DFT results

one additional Cl atom incorporated in an amorphous TiSi matrix, in one cell, at the highest saddle of the easiest endless path, with nearby atoms Ti 2.22, Ti 2.43, Si 2.53, Ti 2.75 Å away, without zero-point energy by DFT-r2SCAN (remark: not checked against measurements; a saddle's energy may be too low, if the glass itself settled; a most stable site has a host atom moved to another place, and a lower one may have been missed; an unconverged hop may be higher; for H in metallic glasses such barriers are mostly above the measured ones; a learned potential made the glass) => activation energy for diffusion 2.37 eV
dissociation of adsorbed HCOOH into HCOO* and H* on Ru(10$\bar{1}$5) bearing 1.2 2,4-dimethylpentadienyl per nm², 1.69 nm² cell, dmpd: 2,4-dimethylpentadienyl by r2SCAN+rVV10//rev-vdW-DF2 (remark: the same calculation in rev-vdW-DF2 missed its lab check on clean surfaces' barriers; the clean surface's cell may differ in width) => coverage-induced shift of the transition-state energy from its clean-surface value, both relative to the gas phase -0.04 eV